Computed values

scalar-relativistic r2SCAN gives the argon–xenon neutral-atom pair in isolation (lowest electronic state found, spin-unrestricted) a Nα − Nβ at R = 2.2 Å of 0.00, a Nα − Nβ at R = 2.4 Å of 0.00, a Nα − Nβ at R = 2.6 Å of 0.00, a Nα − Nβ at R = 2.8 Å of 0.00, a Nα − Nβ at R = 3 Å of 0.00 and a Nα − Nβ at R = 3.25 Å of 0.00.
scalar-relativistic ωB97M-V gives the phosphorus–hafnium neutral-atom pair in isolation (lowest electronic state found, spin-unrestricted) (remark: unlike r2SCAN's) a Nα − Nβ at R = 1.2 Å of 1.
scalar-relativistic r2SCAN gives the magnesium–mercury neutral-atom pair in isolation (lowest electronic state found, spin-unrestricted) (remark: spin-contaminated, so the true ground state's may differ) a Nα − Nβ at R = 1.1 Å of 2.
scalar-relativistic r2SCAN gives the copper–indium neutral-atom pair in isolation (lowest electronic state found, spin-unrestricted) a Nα − Nβ at R = 0.3 Å of 0.00, a Nα − Nβ at R = 0.35 Å of 0.00, a Nα − Nβ at R = 0.4 Å of 0.00, a Nα − Nβ at R = 0.45 Å of 2, a Nα − Nβ at R = 0.5 Å of 2 and a Nα − Nβ at R = 0.6 Å of 2.